Calculated properties

formula	system	functional	remark	result
Si(100) (2×1) reconstructed surface with every dimer atom capped by one H	reaction Si-H* + Si2Cl6 → Si-Cl* + SiH(SiCl3)Cl2, 1.18 nm² cell, gas at 10 Pa	transition-state theory on rev-vdW-DF2//r²SCAN+rVV10	this method missed its lab check on sticking probabilities	log10 of the net rate per site in s⁻¹, ignoring competing reactions (150 °C) -12.2; log10 of the net rate per site in s⁻¹, ignoring competing reactions (250 °C) -10.0; log10 of the net rate per site in s⁻¹, ignoring competing reactions (350 °C) -8.5; log10 of the net rate per site in s⁻¹, ignoring competing reactions (450 °C) -7.4
a-SiO2 slab with 4.1 surface OH per nm²	reaction O-H* + SiH2I2 → O-SiHI2* + H2, 1.45 nm² cell, gas at 10 Pa	transition-state theory on HSE06-D3(BJ)//r²SCAN+rVV10	r2SCAN+rVV10 missed its lab check on sticking probabilities; one patch of a glass that a learned potential made; the slab has a lower form; with estimated vibrations	log10 of the net rate per site in s⁻¹, ignoring competing reactions (150 °C) -7.2; log10 of the net rate per site in s⁻¹, ignoring competing reactions (250 °C) -6.0; log10 of the net rate per site in s⁻¹, ignoring competing reactions (350 °C) -5.2; log10 of the net rate per site in s⁻¹, ignoring competing reactions (450 °C) -4.6
non-crystalline Si3N4 with 4.3 surface NH2 and 4.3 surface NH per square nanometer	reaction N-H* + HfCp(NMe2)3 → N-Hf(C5H5)(NMe2)2* + HNMe2 (HfCp(NMe2)3 = (cyclopentadienyl)tris(dimethylamido)hafnium) at a full inhibitor layer of trichloro(propyl)silane (bound by Si(nPr)Cl3 + H* → SiC3H7Cl2* + HCl; 2.6 per nm²), 1.16 nm² cell, gas at 10 Pa	transition-state theory on r²SCAN+rVV10	not checked against measurements; from a constrained structure, not a true saddle; its edge-sharing tetrahedra may be unusually reactive; one patch of a glass that a learned potential made; the final products' energy is unknown; the slab has a lower form; with estimated vibrations	log10 of the net rate per site in s⁻¹, ignoring competing reactions (150 °C) -35.7; log10 of the net rate per site in s⁻¹, ignoring competing reactions (250 °C) -29.7; log10 of the net rate per site in s⁻¹, ignoring competing reactions (350 °C) -25.6
a-Al2O3 slab with 7.2 surface OH per nm²	reaction O-[C3H7Cl2Si]* + MoCl5 → O-MoCl4* + [C3H7Cl2Si]Cl at a full inhibitor layer of trichloro(propyl)silane (bound by Si(nPr)Cl3 + H* → SiC3H7Cl2* + HCl; 2.7 per nm²), less one molecule per cell,, 1.11 nm² cell, gas at 10 Pa	transition-state theory on HSE06-D3(BJ)//r²SCAN+rVV10	not checked against measurements; an unconfirmed saddle; one patch of a glass that a learned potential made; the slab has a lower form; with estimated vibrations	log10 of the net rate per site in s⁻¹, ignoring competing reactions (250 °C) -3.6; log10 of the net rate per site in s⁻¹, ignoring competing reactions (400 °C) -2.6; log10 of the net rate per site in s⁻¹, ignoring competing reactions (550 °C) -2.3
bare TiN(100)	reaction [C4H12NSi]* + Mo(NMe2)4 → NMe2* + [C4H12NSi]Mo(NMe2)3* (Mo(NMe2)4 = tetrakis(dimethylamido)molybdenum) at a full inhibitor layer of bis(dimethylamino)dimethylsilane (bound by SiMe2(NMe2)2 → SiC4H12N* + C2H6N*; 1.1 per nm²), less one molecule per cell,, 1.78 nm² cell, gas at 10 Pa	transition-state theory on optB88-vdW//r²SCAN+rVV10	not checked against measurements; from a constrained structure, not a true saddle; the final products' energy is unknown; with estimated vibrations	log10 of the net rate per site in s⁻¹, ignoring competing reactions (150 °C) -57.9; log10 of the net rate per site in s⁻¹, ignoring competing reactions (250 °C) -44.3; log10 of the net rate per site in s⁻¹, ignoring competing reactions (350 °C) -35.1
a-TiO2 slab with 4.1 surface OH per nm²	reaction HfCp(OMe)3 → Hf(C5H5)(OMe)2* + OMe* (HfCp(OMe)3 = (cyclopentadienyl)trimethoxohafnium), 1.46 nm² cell, gas at 10 Pa	transition-state theory on optB88-vdW//r²SCAN+rVV10	r2SCAN+rVV10 missed its lab check on sticking probabilities; one patch of a glass that a learned potential made; the product can fall back, so it assumes a further step that takes 1 s; the saddle may be that of another motion; with estimated vibrations	log10 of the net rate per site in s⁻¹, ignoring competing reactions (150 °C) -4.2; log10 of the net rate per site in s⁻¹, ignoring competing reactions (250 °C) -3.4; log10 of the net rate per site in s⁻¹, ignoring competing reactions (350 °C) -5.4; log10 of the net rate per site in s⁻¹, ignoring competing reactions (450 °C) -7.3
bare W(110)	reaction HfCp2Me2 → Hf(C5H5)2Me* + Me* (HfCp2Me2 = bis(cyclopentadienyl)dimethylhafnium) at a full inhibitor layer of aniline (bound by aniline → C6H6N* + ½ H2; 2.0 per nm²), 1.48 nm² cell, gas at 10 Pa	transition-state theory on rev-vdW-DF2//r²SCAN+rVV10	not checked against measurements; from a constrained structure, not a true saddle; the product can fall back, so it assumes a further step that takes 1 s; with estimated vibrations	log10 of the net rate per site in s⁻¹, ignoring competing reactions (150 °C) -16.7; log10 of the net rate per site in s⁻¹, ignoring competing reactions (250 °C) -16.7; log10 of the net rate per site in s⁻¹, ignoring competing reactions (350 °C) -16.6
hydroxylated m-ZrO2(-111) with 4.5 bridging OH/nm²	reaction O-H* + Ru(EtCp)2 → O-Ru(EtCp)* + EtCpH (Ru(EtCp)2 = bis(ethylcyclopentadienyl)ruthenium) at a full inhibitor layer of butanethiol (bound by BuSH + OH* → C4H9S* + H2O; 3.0 per nm²), less one molecule per cell,, 1.33 nm² cell, gas at 10 Pa	transition-state theory on rev-vdW-DF2//r²SCAN+rVV10	not checked against measurements; from a constrained structure, not a true saddle; other bonds change too; with estimated vibrations	log10 of the net rate per site in s⁻¹, ignoring competing reactions (150 °C) -20.9; log10 of the net rate per site in s⁻¹, ignoring competing reactions (250 °C) -17.3; log10 of the net rate per site in s⁻¹, ignoring competing reactions (350 °C) -14.8
Cu(111) (clean surface)	reaction C2H5S* → C2H4 + SH* at a full inhibitor layer of ethanethiol (bound by EtSH → C2H5S* + ½ H2; 6.1 per nm²), 1.48 nm² cell	transition-state theory on rev-vdW-DF2//r²SCAN+rVV10	r2SCAN+rVV10 missed its lab check on layers' densities and losses; with estimated vibrations	log10 of the net rate per site in s⁻¹, ignoring competing reactions (150 °C) -5.1; log10 of the net rate per site in s⁻¹, ignoring competing reactions (250 °C) -1.6; log10 of the net rate per site in s⁻¹, ignoring competing reactions (350 °C) 0.8; log10 of the net rate per site in s⁻¹, ignoring competing reactions (450 °C) 2.5
amorphous RuO2 film on Ru(0001) bearing 3.8 OH/nm² (model of the native oxide on Ru)	reaction O-H* + HfCl4 → O-HfCl3* + HCl at a full inhibitor layer of acetylacetone (enol) (bound by Hacac + OH* → C5H7O2* + H2O; 2.5 per nm²), 1.57 nm² cell, gas at 10 Pa	transition-state theory on rev-vdW-DF2//r²SCAN+rVV10	not checked against measurements; from a constrained structure, not a true saddle; its electronic state is in doubt; one patch of a glass that a learned potential made; the true top may be higher; with estimated vibrations	log10 of the net rate per site in s⁻¹, ignoring competing reactions (150 °C) 4.1; log10 of the net rate per site in s⁻¹, ignoring competing reactions (250 °C) 4.1; log10 of the net rate per site in s⁻¹, ignoring competing reactions (350 °C) 3.9
amorphous HfO2 with 6.7 OH per nm²	reaction HfCl4 → HfCl3* + Cl* at a full inhibitor layer of 2,2,6,6-tetramethyl-3,5-heptanedione (enol) (bound by Hthd + OH* → C11H19O2* + H2O; 1.7 per nm²), less one molecule per cell,, 1.19 nm² cell, gas at 10 Pa	transition-state theory on optB88-vdW//r²SCAN+rVV10	not checked against measurements; one patch of a glass that a learned potential made; the product can fall back, so it assumes a further step that takes 1 s; with estimated vibrations	log10 of the net rate per site in s⁻¹, ignoring competing reactions (150 °C) 2.5; log10 of the net rate per site in s⁻¹, ignoring competing reactions (250 °C) 2.2; log10 of the net rate per site in s⁻¹, ignoring competing reactions (350 °C) 2.0
Si0.5Ge0.5(100)-(2×1) slab with one H adsorbed on each atom of the surface dimers	reaction Ge-H* + SiH2Cl2 → Ge-Cl* + SiH3Cl, 1.22 nm² cell, gas at 10 Pa	transition-state theory on rev-vdW-DF2//r²SCAN+rVV10	this method missed its lab check on sticking probabilities; one random arrangement of the alloy	log10 of the net rate per site in s⁻¹, ignoring competing reactions (150 °C) -10.9; log10 of the net rate per site in s⁻¹, ignoring competing reactions (250 °C) -8.7; log10 of the net rate per site in s⁻¹, ignoring competing reactions (350 °C) -7.1; log10 of the net rate per site in s⁻¹, ignoring competing reactions (450 °C) -6.0